| Formula | Space group | Case | Method | Remark | Result | expt. |
|---|---|---|---|---|---|---|
| C2GaHf4 | P63/mmc, hexagonal | - | r²SCAN | - | bulk modulus B 151 GPa | - |
| LiSc4Se5 | I4/m, tetragonal | - | r²SCAN | - | bulk modulus B 76 GPa | - |
| orthorhombic As2Ni3O8 | - | - | r2SCAN+U+rVV10 | - | ΔHf -1.41 eV/atom | As2Ni3O8 (phase not stated): formation enthalpy -1849.3 kJ/mol (298.15 K) |
| La7N16O8Ta8V(010) | P1, triclinic | - | r²SCAN | may be polar | surface energy σ 1.41 J/m2 | - |
| YFeH4 | Cmcm | - | r2SCAN+rVV10 | - | bulk modulus B 117 GPa | - |
| Hf2Si2Ta(211) | P4/mbm, tetragonal | - | r²SCAN | on (211), with the saddle 1.40 eV below the gas | r2SCAN activation energy for N2 dissociation from the gas phase 0.00 eV | - |
| C2NOTi4 | R-3m, rhombohedral | - | r²SCAN | - | net spin moment 0.00 μB per atom | - |
| hexagonal TeZn | P63mc, hexagonal | - | r2SCAN+rVV10 | - | equilibrium crystal shape (ECS) flatness 1; average surface energy of the equilibrium crystal shape 0.47 J/m2 | TeZn (F-43m): surface energy 0.56 J/m² ((110) face, fracture energy, fracture experiments) |
| AlCo6Mn5 | Cmmm, orthorhombic | - | r²SCAN | - | largest local moment 2.97 μ_B; magnetic polarization J 1.70 T; unsigned degree of spin polarisation at EF 94 %; ferromagnetic stabilization energy relative to the lowest competing magnetic order 34 meV per magnetic atom | - |
| O6Sn3W | C2/c, monoclinic | - | PET-MAD corrected by r2SCAN, by classical dynamics | - | log10 of the O tracer diffusion coefficient (or its upper bound) at 1200 K with 2% O vacancies, from MD with a DFT-corrected potential -7.08 cm²/s; log₁₀ of the 1200 K O ionic conductivity σ (O vacancy fraction 2%, may be an upper limit) -2.08 log₁₀ of S/cm | - |
| Mn11Pd21 | P4/mmm | (111) surface | r²SCAN | - | r2SCAN-calculated hydrogen adsorption energy ΔE_H -0.56 eV; r2SCAN-calculated oxygen adsorption energy ΔE_O -0.30 eV; r2SCAN adsorption energy of H relative to that of O -0.26 eV | - |
| Ga8BiAs7 | F-43m | - | r2SCAN+rVV10 | - | elongation of the equilibrium crystal shape 1; equilibrium crystal shape (ECS) flatness 1; fraction of the Wulff shape covered by the predominant {hkl} family 84 %; average surface energy of the equilibrium crystal shape 0.764 J/m2; formation energy of a 5 nm nanoparticle -0.204 eV/atom; Wulff shape sphericity Ψ 0.93 | - |